[B2GP-PLYP-D3(BJ)//ωB97X-D3(BJ)] gas-phase dissociative ionization e⁻ + BMe(PH3) → B(PH3) + CH3⁺ + 2 e⁻ (remark: not checked against measurements; a ground state's spin is unsure): thermodynamic threshold (T = 0 K) = 13.45 eV
[ωB97M-V//ωB97X-D3(BJ)] gas-phase ion-pair formation e⁻ + Ta(NtBu)(NMe2)2 → Ta(NtBu)(NMe2)⁺ + NMe2⁻ + e⁻ (remark: not checked against measurements): thermodynamic threshold (T = 0 K) = 9.58 eV
[CCSD(T)//ωB97X-D3(BJ)] the gas-phase ion-pair formation e⁻ + CF3CH=CHF → CF3CCHF⁺ (rearranged) + H⁻ + e⁻, parent molecule: (E)-1,3,3,3-tetrafluoropropene (remark: not checked against measurements): thermodynamic threshold (T = 0 K) = 12.16 eV
[r²SCAN-D4//ωB97X-D3(BJ)] gas-phase ion-pair dissociation e⁻ + GeHFCl → GeFCl⁺ + H⁻ + e⁻ (remark: not checked against measurements): thermodynamic threshold (T = 0 K) = 11.19 eV
[ωB97M-V//ωB97X-D3(BJ)] gas-phase ion-pair formation e⁻ + MoCpH(CO)3 → MoCpH(CO)2⁻ + CO⁺ + e⁻ (remark: not checked against measurements): thermodynamic threshold (T = 0 K) = 14.49 eV
[B2GP-PLYP-D3(BJ)//ωB97X-D3(BJ)] the gas-phase dissociative ionization e⁻ + ZnCl(Me-amd) → ZnCl⁺ + Me-amd + 2 e⁻, Me-amd: N,N'-dimethylacetamidinato (remark: not checked against measurements): thermodynamic threshold (T = 0 K) = 12.75 eV
[PBE0-D3(BJ)//ωB97X-D3(BJ)] the gas-phase dissociative ionization e⁻ + ZnH(SH) → Zn(SH)⁺ + H + 2 e⁻ (remark: not checked against measurements): thermodynamic threshold (T = 0 K) = 11.38 eV
[CCSD(T)//ωB97X-D3(BJ)] the gas-phase dissociative ionization e⁻ + SiMe(OSiH3) → SiMe + SiH3O⁺ (rearranged) + 2 e⁻ (remark: not checked against measurements): thermodynamic threshold (T = 0 K) = 11.60 eV
[PBE0-D3(BJ)//ωB97X-D3(BJ)] gas-phase ion-pair formation e⁻ + MoEt → Mo⁺ + C2H5⁻ + e⁻ (remark: not checked against measurements): thermodynamic threshold (T = 0 K) = 9.40 eV
[CCSD(T)//ωB97X-D3(BJ)] gas-phase ion-pair dissociation e⁻ + SiF₃Cl → SiF₂Cl⁺ + F⁻ + e⁻ (remark: not checked against measurements): thermodynamic threshold (T = 0 K) = 12.15 eV
[r²SCAN-D4//ωB97X-D3(BJ)] gas-phase dissociative electron attachment e⁻ + dioxane → C4H7O2 (SMILES [CH]1COCCO1) + H⁻, parent molecule: 1,4-dioxane (remark: not checked against measurements): thermodynamic threshold (T = 0 K) = 3.19 eV
[r²SCAN-D4//ωB97X-D3(BJ)] the gas-phase dissociative electron attachment e⁻ + Sn(NHMe)(NEtMe) → Sn(NHMe) + NEtMe⁻ (remark: not checked against measurements): thermodynamic threshold (T = 0 K) = 1.93 eV
[CCSD(T)//ωB97X-D3(BJ)] gas-phase SnH⁺ production via e⁻ + SnH(NH₂) → SnH⁺ + NH₂ + 2e⁻ (remark: not checked against measurements): thermodynamic threshold (T = 0 K) = 10.50 eV
[ωB97M-V//ωB97X-D3(BJ)] gas-phase dissociative electron attachment e⁻ + AlCl2(StBu) → AlCl2 + StBu⁻ (remark: not checked against measurements): thermodynamic threshold (T = 0 K) = 1.86 eV
[ωB97M-V//ωB97X-D3(BJ)] gas-phase ion-pair formation e⁻ + ZrMe2 → ZrMe⁺ + CH3⁻ + e⁻ (remark: not checked against measurements; a ground state's spin is unsure): thermodynamic threshold (T = 0 K) = 9.07 eV
[B2GP-PLYP-D3(BJ)//ωB97X-D3(BJ)] dissociative electron attachment to gas-phase SnCl(NH₂)₃ producing SnCl(NH₂)₂⁻ and NH₂ (remark: not checked against measurements): thermodynamic threshold (T = 0 K) = 0.27 eV
[ωB97M-V//ωB97X-D3(BJ)] the gas-phase dissociative electron attachment e⁻ + HfF(OH)3 → HfF(OH)2⁻ + OH (remark: not checked against measurements): thermodynamic threshold (T = 0 K) = 5.04 eV
[PBE0-D3(BJ)//ωB97X-D3(BJ)] dissociative electron ionisation of an isolated AsH₂(OH) molecule into AsH(OH)⁺, atomic hydrogen and 2 outgoing electrons (remark: not checked against measurements): thermodynamic threshold (T = 0 K) = 11.22 eV
[B2GP-PLYP-D3(BJ)//ωB97X-D3(BJ)] the gas-phase dissociative electron attachment e⁻ + InMe2(CH2SiMe3) → InMe2⁻ + CH2SiMe3 (remark: not checked against measurements): thermodynamic threshold (T = 0 K) = 1.55 eV
[ωB97M-V//ωB97X-D3(BJ)] gas-phase dissociative ionization e⁻ + GeH3(SMe) → GeH2(SMe) + H⁺ + 2 e⁻ (remark: not checked against measurements): thermodynamic threshold (T = 0 K) = 16.85 eV
[r²SCAN-D4//ωB97X-D3(BJ)] gas-phase dissociative electron attachment e⁻ + Rh(allyl)(CO) → Rh(allyl)⁻ + CO (remark: not checked against measurements): thermodynamic threshold (T = 0 K) = 1.98 eV
[PBE0-D3(BJ)//ωB97X-D3(BJ)] gas-phase dissociative electron attachment e⁻ + TaCl5(NCMe) → TaCl4(NCMe)⁻ + Cl, NCMe: acetonitrile (remark: not checked against measurements): thermodynamic threshold (T = 0 K) = 1.85 eV
[CCSD(T)//ωB97X-D3(BJ)] gas-phase ion-pair dissociation e⁻ + PH(NH₂) → P(NH₂)⁺ + H⁻ + e⁻ (remark: not checked against measurements; a structure keeps a stray imaginary mode): thermodynamic threshold (T = 0 K) = 9.97 eV
[r²SCAN-D4//ωB97X-D3(BJ)] the gas-phase ion-pair formation e⁻ + SeH(OtBu) → Se(OtBu)⁺ + H⁻ + e⁻ (remark: not checked against measurements): thermodynamic threshold (T = 0 K) = 10.24 eV
[CCSD(T)//ωB97X-D3(BJ)] gas-phase ion-pair dissociation e⁻ + WHF₂ → WHF⁺ + F⁻ + e⁻ (remark: not checked against measurements; a ground state's spin is unsure): thermodynamic threshold (T = 0 K) = 10.80 eV
[ωB97M-V//ωB97X-D3(BJ)] gas-phase dissociative electron attachment e⁻ + InCl(NEt2) → InCl + NEt2⁻ (remark: not checked against measurements): thermodynamic threshold (T = 0 K) = -0.12 eV
[PBE0-D3(BJ)//ωB97X-D3(BJ)] the gas-phase dissociative electron attachment e⁻ + Pt(acac) → Pt + acac⁻, acac: acetylacetonato (remark: not checked against measurements; a ground state's spin is unsure): thermodynamic threshold (T = 0 K) = 0.16 eV
[PBE0-D3(BJ)//ωB97X-D3(BJ)] the gas-phase dissociative electron attachment e⁻ + RhCp(chd) → Rh(chd) + Cp⁻, chd: 1,3-cyclohexadiene (remark: not checked against measurements): thermodynamic threshold (T = 0 K) = 2.73 eV
[PBE0-D3(BJ)//ωB97X-D3(BJ)] dissociative electron capture by gaseous GaHBr₂ to give GaHBr⁻ and atomic bromine (remark: not checked against measurements): thermodynamic threshold (T = 0 K) = 1.72 eV
[PBE0-D3(BJ)//ωB97X-D3(BJ)] gas-phase ion-pair formation e⁻ + GaMe2(CH2Ph) → GaMe2⁺ + CH2Ph⁻ + e⁻ (remark: not checked against measurements): thermodynamic threshold (T = 0 K) = 7.72 eV
[PBE0-D3(BJ)//ωB97X-D3(BJ)] dissociative electron capture by gaseous NbO₂(OH) to give NbO(OH)⁻ and atomic oxygen (remark: not checked against measurements; a ground state's spin is unsure): thermodynamic threshold (T = 0 K) = 5.48 eV
[PBE0-D3(BJ)//ωB97X-D3(BJ)] gas-phase ion-pair formation e⁻ + InMe2(dmae) → InMe2⁻ + dmae⁺ (rearranged) + e⁻, dmae: 2-dimethylaminoethoxo (remark: not checked against measurements): thermodynamic threshold (T = 0 K) = 7.66 eV